Calculated properties

When W2C(010) (Pbcn) on top of Ca2V2O7(100) (P-1) is calculated with r²SCAN+rVV10, the shortest distance across is 1.95 Å and the interface dipole is 0.193 eV.
When MnPt(110) (P4/mmm) on top of Ba2ZnSb2(011) (Ibam) is calculated with r²SCAN+rVV10, the shortest distance across is 2.55 Å and the interface dipole is 1.47 eV.
When CoSi(100) (P2_13) on top of BaZnF4(010) (Cmc2_1) is calculated with r²SCAN+rVV10, the shortest distance across is 2.13 Å and the interface dipole is 1.08 eV.
When Bi3Se4(0001) (R-3m) on top of ZnS(0001)A (P6_3mc) [4H polytype] is calculated with r²SCAN+rVV10, the shortest distance across is 2.47 Å and the interface dipole is 0.402 eV.
We ran r²SCAN+rVV10 on Pd3Te2(110) (Cmcm) on top of BaMg2Sb2(0001) (P-3m1) and found that its shortest distance across is 2.51 Å and its interface dipole is 1.33 eV.
We ran r²SCAN+rVV10 on Au(111) (Fm-3m) on top of CuS(0001) (P6_3/mmc) and found that its shortest distance across is 2.59 Å.
When TaB2(10-12) (P6/mmm) on top of CdSe(110) (F-43m), lattice match 3 is calculated with r²SCAN+rVV10, the shortest distance across is 2.52 Å and the interface dipole is -0.350 eV.
We ran r²SCAN+rVV10 on Fm-3m NbN(100) on R-3m Ca2PI(10-14) and found that its shortest distance across is 2.47 Å and its interface dipole is 0.361 eV.
We ran r²SCAN+rVV10 on Fm-3m CaO(100) on I-42d SiO2(001) and found that its shortest distance across is 1.71 Å and its interface dipole is -4.72 eV.
We ran r²SCAN+rVV10 on HfN(100) (Fm-3m) on top of LaAsTe(001) (Pnma) and found that its shortest distance across is 2.88 Å and its interface dipole is -1.50 eV.
We ran r²SCAN+rVV10 on SrSn(010) (Cmcm) on top of GaPO4(10-10) (P3_121), lattice match 2 and found that its shortest distance across is 2.42 Å.
When R-3m Bi3Se4(0001) on P63/mmc Ta2GaC(0001) is calculated with r²SCAN+rVV10, the shortest distance across is 2.40 Å.